DFT results

We ran RPBE//rev-vdW-DF2 on the reaction of Al(CH3CH(CH2)CH3)3* with TiI4* to form Al(CH3CH(CH2)CH3)3I* and TiI3* on Al-terminated Al3Ti(110) (remark: this method puts whole depositions too far uphill) and found that its reaction energy (each species adsorbed separately) is -0.41 eV. We ran optB88-vdW//r2SCAN+rVV10 on the reaction AsH3 → AsH2* + H* (opening one of the surface's Si-Si bonds) on dimerized Si(100)-(2×1) surface saturated with one Cl atom per dimer atom (lateral cell area: 1.18 nm²) (remark: not checked against measurements) and found that its reaction energy (from the separated reactants to the adsorbed products) is 0.24 eV. When SiHI* → SiH* + I* on Ru/Si-terminated RuSi(110) with the CsCl structure is calculated with RPBE//rev-vdW-DF2 (remark: not checked against measurements), the reaction energy (each species adsorbed separately) is -0.02 eV. We ran rev-vdW-DF2 on the reaction Ru(acac)(CO)* → Ru(acac)* + CO* on Ru(0001) (acac: acetylacetonate) (remark: this method puts whole depositions too far uphill) and found that its reaction energy (each species adsorbed separately) is 0.16 eV. We ran r2SCAN+rVV10 on the reaction Si-O + NH3 → Si-NH2 + H-O of one molecule with one Si-O bond in Si28B6P4O75 model of BPSG with three B and two P for every 14 Si (at one 1.66 Å bond selected for a low transition-state energy, attacked Si coordinated by 4 O, leaving O by 1 P and 1 Si, Si–O–P angle 123°) (remark: this method missed its lab check on reaction energies; the glass is a bond-switching model; other bonds change too; includes a lasting rearrangement of the glass) and found that its reaction energy (from the free gas and the empty glass, negative if favourable) is -0.06 eV. When the etch step XeF2(g) → F (on 2 Mo) + XeF (on 2 Mo) (XeF2 breaking its Xe-F bond) on clean Mo(110) surface (lateral cell area of 1.12 nm²) is calculated with r2SCAN+rVV10 (remark: not checked against measurements), the reaction energy (from the separated reactants to the product) is -3.83 eV. We ran rev-vdW-DF2//r2SCAN+rVV10 on the reaction O-H* + Ru(tmm)(CO)3 → O-Ru(CO)3(tmm·H)* (Ru(tmm)(CO)3 = tricarbonyl(trimethylenemethane)ruthenium) at a full inhibitor layer of butyl(dimethylamino)dimethylsilane (bound by SiMe2(nBu)(NMe2) + H* → SiC6H15* + C2H7N; 0.7 per nm²) on methylated a-SiO2 slab modeling SiOCH, bearing 2.8 Si-CH3 groups and 1.4 OH groups per nm² (lateral cell area: 1.45 nm²) (remark: not checked against measurements; one patch of a glass that a learned potential made; the slab may have a lower form) and found that its reaction energy (from the separated reactants to the adsorbed products) is 0.22 eV. We ran r2SCAN+rVV10 on the reaction Hf(OiPr)4 → Hf(OiPr)3* + OiPr* (Hf(OiPr)4 = tetraisopropoxohafnium) at a full inhibitor layer of butanethiol (bound by BuSH → C4H9* + S* + ½ H2; 2.7 per nm²) on clean W(110) surface (lateral cell area: 1.48 nm²) (remark: not checked against measurements; the inhibitors move aside, over an unknown barrier) and found that its reaction energy (from the separated reactants to the adsorbed products) is -1.06 eV. When loss of one H atom from adsorbed CH3CH to the surface, forming CH2CH* and H*, on Si-terminated MoSi2(112) in the tetragonal phase is calculated with r2SCAN+rVV10//rev-vdW-DF2 (remark: not checked against measurements), the reaction energy (each species adsorbed separately) is 0.05 eV. When the reaction CHC* + O* → C2* + OH* on Rh(211) is calculated with RPBE//rev-vdW-DF2 (remark: not checked against measurements), the reaction energy (each species adsorbed separately) is 0.34 eV. We ran r2SCAN+rVV10//rev-vdW-DF2 on the reaction cyclo[CH2CH2CHCHCH2CHCHCH]* → cyclo[CCH2CH2CHCHCHCH2CH]* + H* on Al/Ir-terminated IrAl(110) (remark: not checked against measurements) and found that its reaction energy (each species adsorbed separately) is -0.32 eV. When the reaction SiH2F* → SiH2* + F* on Si/Ti-terminated C54-TiSi2(131) (axes a < b < c) is calculated with RPBE//rev-vdW-DF2 (remark: not checked against measurements), the reaction energy (each species adsorbed separately) is -0.58 eV. We ran optB88-vdW//rev-vdW-DF2 on the conversion of Mo(NH)F6* and H* to Mo(NH)F5* and HF* on the mixed Mo–N termination of β-Mo2N(001) (remark: this method puts whole depositions too far uphill) and found that its reaction energy (each species adsorbed separately) is 0.11 eV. When the reaction O-H* + Mo(MeCp)(CO)2(NO) → O-Mo(CO)2(NO)* + MeCpH (Mo(MeCp)(CO)2(NO) = dicarbonyl(methylcyclopentadienyl)(nitrosyl)molybdenum) at a full inhibitor layer of bis(dimethylamino)dimethylsilane (bound by SiMe2(NMe2)2 + H* → SiC4H12N* + C2H7N; 1.8 per nm²) on amorphous Al2O3 with 7.2 OH per nm² (1.11 nm² cell) is calculated with optB88-vdW//r2SCAN+rVV10 (remark: not checked against measurements; one patch of a glass that a learned potential made; the slab has a lower form), the reaction energy (from the separated reactants to the adsorbed products) is 1.22 eV and the reaction energy (from the separated reactants to the separated products) is 0.77 eV. When CH2C(C)C* dissociation to CHC(C)C* + H* at the (111) surface of nickel is calculated with r2SCAN+rVV10//rev-vdW-DF2 (remark: not checked against measurements), the reaction energy (each species adsorbed separately) is 0.41 eV. We ran optB88-vdW//r2SCAN+rVV10 on the reaction HfCp(NMe2)3 → Hf(C5H5)(NMe2)2* + NMe2* (HfCp(NMe2)3 = (cyclopentadienyl)tris(dimethylamido)hafnium) at a full inhibitor layer of pyrrole (bound by pyrrole → C4H4N* + ½ H2; 4.0 per nm²), less one molecule per cell, on clean Cu(111) surface (lateral cell area: 1.48 nm²) (remark: not checked against measurements; a surface atom is drawn up, over an unknown barrier; the inhibitors move aside, over an unknown barrier) and found that its reaction energy (from the separated reactants to the adsorbed products) is -0.73 eV. We ran r2SCAN on r2SCAN+rVV10 geometries on the reaction Si-CH3 + NH3 → Si-NH2 + CH4 of one molecule with one Si-CH3 bond in hydrogenated amorphous SiC with 42 atomic percent hydrogen (simulated as Si40C44H60) (one representative site: d(Si–C) = 1.89 Å, attacked Si neighbors 4 C, leaving C neighbors 3 H + 1 Si, ∠Si–C–X = 111°, 111°, 112° from this bond) (remark: the same calculation in r2SCAN+rVV10 missed its lab check on reaction energies; the glass is a bond-switching model) and found that its reaction energy (from the free gas and the empty glass, with the by-product removed to the gas, negative if favourable) is -0.79 eV. When the dissociation of adsorbed HCl into Cl and H adatoms on Si-terminated IrSi(011) (lattice constants b < a < c) is calculated with r2SCAN+rVV10//rev-vdW-DF2 (remark: not checked against measurements), the reaction energy (each species adsorbed separately) is -1.67 eV. When the conversion of adsorbed CH3CHC(O)CHCCC and adsorbed oxygen into adsorbed CH2CHC(O)CHCCC and adsorbed OH on Ir(211) is calculated with r2SCAN+rVV10//rev-vdW-DF2 (remark: not checked against measurements), the reaction energy (each species adsorbed separately) is -0.37 eV. When the reaction H* + H* → H2(g) (recombinative desorption) at neighbouring atoms of two dimers in one row (Si-H and Si-H) on otherwise clean Si(001)-2×1, with one Sb atom just under the site (2.36 nm² cell) is calculated with r2SCAN+rVV10 (remark: not checked against measurements), the reaction energy (to the separated products) is 2.06 eV, the reaction energy (to the adsorbed products, before desorption) is 2.01 eV and the desorption energy of the gaseous product is 0.05 eV. When N(CH3)3(a) → CH3N(CH2)CH3(a) + H(a) on NiAl(110)-Al/Ni is calculated with r2SCAN+rVV10//rev-vdW-DF2 (remark: not checked against measurements), the reaction energy (each species adsorbed separately) is 0.32 eV. We ran optB88-vdW//rev-vdW-DF2 on CH3C(CH2)CH3_ads → CH3C(CH2)CH2_ads + H_ads on aluminum-terminated theta-phase CuAl2(001) (remark: not checked against measurements) and found that its reaction energy (each species adsorbed separately) is 0.07 eV. We ran optB88-vdW//rev-vdW-DF2 on the reaction of Ti(CH3CH(CH3)O)(NH2)* with H* to form Ti(NH2)* and CH3CH(CH3)OH* on N/Ti-terminated TiN(100) (remark: this method puts whole depositions too far uphill) and found that its reaction energy (each species adsorbed separately) is 2.16 eV. We ran rev-vdW-DF2 on the reaction Al(Me-amd)(C2H5)* → Al(Me-amd)* + C2H5* on Al/Rh-terminated RhAl(110) (Me-amd: N,N'-dimethylacetamidinate) (remark: this method puts whole depositions too far uphill) and found that its reaction energy (each species adsorbed separately) is 0.11 eV. We ran RPBE//rev-vdW-DF2 on the reaction Al(CH3CH(CH2)CH3)3I* → Al(CH3CH(CH2)CH3)2I* + CH3CH(CH2)CH3* on Al-terminated γ-TiAl(110) (remark: this method puts whole depositions too far uphill) and found that its reaction energy (each species adsorbed separately) is -0.09 eV.